Calculated properties

ReRu$_{2}$GaSn$_{4}$ (P-4n2) / r²SCAN / calculated smallest valence-to-conduction band separation at the same k-point 0.53 eV
zinc-blende GeSi (F-43m), temperature: 300 / Boltzmann equation in PET-MAD, on a structure that the potential relaxed and DFT didn't / average lattice thermal conductivity without isotope scattering at 300 K from the Boltzmann transport equation with a machine-learned interatomic potential 189.89 W m-1 K-1 / off-diagonal share of the lattice thermal conductivity at 300 K in an MLIP-based BTE calculation 0.27 % / Γ$_{4ph}$/Γ$_{total}$ of heat-carrying modes (300 K, BTE, ML potential) 16.4 % / phonon mean free path at 50% cumulative lattice thermal conductivity at 300 K (BTE, machine-learning potential) 1157.6 nm
Bi$_{4}$GeTe$_{7}$ (P-3m1) / r²SCAN / magnetic moment 0.00 μ_B/atom
tricalcium divanadate (C2/c), element: H / HSE06 / mean binding energy of hydrogen atoms in the host's interstices -0.15 eV / volumetric strain ΔV/V$_{0}$ due to filling with H 4.6 % / calculated band gap after filling with hydrogen 3.15 eV
BiInP$_{2}$S$_{6}$ (R3) / G0W0 from r2SCAN (with r2SCAN's spin-orbit coupling added) / calculated E$_{g}$^dir (G0W0+SOC) 2.29 eV / calculated difference between the direct and fundamental band gaps (G0W0+SOC) 0.07 eV
Hg2In4Bi (P-1) / r²SCAN / magnetic moment 0.00 μ_B/atom
Na$_{2}$Ni$_{5}$CoO$_{12}$ (P2/m) / r2SCAN+U (remark: the magnetic order is undecided) / magnetic moment 0.05 μ_B/atom
ZnSi$_{2}$PN$_{5}$(1 0 1) (P2$_{1}$) / r²SCAN (remark: perhaps lowered by a distortion) / surface energy γ 1.52 J m⁻²
As4Te3S3 (P1) / r2SCAN+rVV10 / ΔH$_{f}$ -0.07 eV/atom
La2NiIrB2 (P21) / PBEsol / shear modulus G 32 GPa / E-modulus 87 GPa
Rb$_{2}$GaAlSn$_{4}$ (P2$_{1}$) / AMSET without the carriers' screening of phonons (r2SCAN's bands fitted to HSE06's, with spin-orbit coupling) / AMSET-calculated mobility at 600 K for a hole concentration of 10¹⁹ cm⁻³ 69 cm²/(V s)
HfZrO$_{2}$ (P321) / r²SCAN / shear modulus G 132 GPa / E-modulus 330 GPa
Cu$_{5}$O$_{2}$(PO$_{4}$)$_{2}$ (P-1) / r2SCAN+U / lowest optical phonon frequency ω$_{opt}$(Γ) 68 1/cm
Li$_{4}$La$_{5}$Se$_{7}$ (P-3m1), spin-orbit: if heavy / phonons alone in r2SCAN, at 300 K / ρ$_{ph}$(300 K) from r2SCAN with any SOC correction 66.29 μΩ·cm / electron MFP at 300 K (r²SCAN, incl. SOC correction if any) 3.8 nm
ZnBe$_{3}$Te$_{4}$ (P-43m) / r2SCAN+rVV10 / density 5.26 g/cc / E$_{hull}$ (compound itself excluded from the hull) 17 meV atom⁻¹ / energy of cohesion 3.38 eV/atom
Si3As4O12 (C2) / r2SCAN+rVV10 / calculated smallest valence-to-conduction band separation at the same k-point 4.09 eV
OsIrAl$_{2}$ (Fm-3m), spin-orbit: if heavy / the Boltzmann equation for a metal (on r2SCAN's electron-phonon coupling, with PBEsol's spin-orbit correction) / ρ$_{ph}$(300 K) from r2SCAN with any SOC correction 7.54 μΩ·cm / electrical resistivity due to phonon scattering at 300 K in the direction of highest conductivity (r²SCAN plus any spin-orbit coupling correction) 7.54 μΩ·cm / maximum-to-minimum directional resistivity ratio from r2SCAN with any spin-orbit coupling correction 1.00 / electron MFP at 300 K (r²SCAN, incl. SOC correction if any) 15.0 nm / electron Drude lifetime τ$_{D}$ at T = 300 K from r2SCAN, with spin–orbit correction if any 16.4 fs / ρ(300 K) for 8 nm × 8 nm wire (r2SCAN, SOC-corrected where applicable) 18.2 μΩ·cm
Fe$_{8}$Co$_{7}$Cu (Pm-3m) / r²SCAN / magnetic moment 2.30 μ_B/atom
Cu2SiS3 (Cmc21) / HSE06 / magnetic moment 0.00 μ_B/atom
TlCu$_{2}$VTe$_{4}$ (Cc) / r2SCAN+rVV10 / bulk elastic modulus 24 GPa
Cr$_{8}$AlSi$_{3}$B$_{8}$ (Immm) / PBEsol / magnetic moment 0.00 μ_B/atom
TiNb(1 1 1) (Cmmm) / r²SCAN / work function 4.34 eV
Cs2Te (Pnma), (011) surface / r2SCAN+rVV10 / surface energy γ 0.25 J m⁻²
Cu$_{2}$CdP$_{8}$ (P2$_{1}$/c) / r2SCAN+rVV10 / ΔH$_{f}$ -0.14 eV/atom
B2 HfPt (Pm-3m), (100) surface / r²SCAN / surface energy γ 1.43 J m⁻²
MgTaN$_{2}$(1 0 0) (I4$_{1}$/amd) / r²SCAN / work function 2.22 eV
LiZnTiWO$_{6}$ (R3) / G0W0 from r2SCAN / G0W0/r2SCAN relative band narrowing at E$_{F}$ 17 % / G0W0 occupied bandwidth (r2SCAN starting point) 0.38 eV / G_0W_0(r²SCAN) QP spectral weight Z at the Fermi energy 0.56
KCuThS$_{3}$ (Cmcm) / r2SCAN+rVV10 / magnetic moment 0.00 μ_B/atom
Ca$_{6}$GaN$_{5}$ (C2), temperature: 300 / Boltzmann equation in PET-MAD, on a structure that the potential relaxed and DFT didn't / average phonon thermal conductivity at 300 K from Boltzmann transport with an ML potential 2.98 W m-1 K-1 / phonon thermal conductivity in the direction of highest conductivity at 300 K from Boltzmann transport calculations with an ML potential 3.94 W m-1 K-1 / lattice thermal conductivity along the least conductive direction at 300 K (BTE, machine-learned potential) 2.08 W m-1 K-1 / ratio of largest to smallest principal lattice thermal conductivity at 300 K from the phonon Boltzmann equation with a machine-learnt potential 1.89 / average lattice thermal conductivity without isotope scattering at 300 K from the Boltzmann transport equation with a machine-learned interatomic potential 2.99 W m-1 K-1 / average phonon linewidth as a percentage of frequency at 300 K from a BTE calculation with a machine learning potential (MLP) 4.38 %
half-Heusler ScPtSb / HSE06 / calculated smallest valence-to-conduction band separation at the same k-point 1.30 eV
NF3 (I-43m) / BSE on r2SCAN / F K-edge linear dichroism 0.00 Mb / BSE depth of the lowest-energy F K-edge XAS peak below the CBM 8.4 eV
IrPtP$_{4}$(0 0 1) (Pbca) / r²SCAN / surface energy γ 1.67 J m⁻²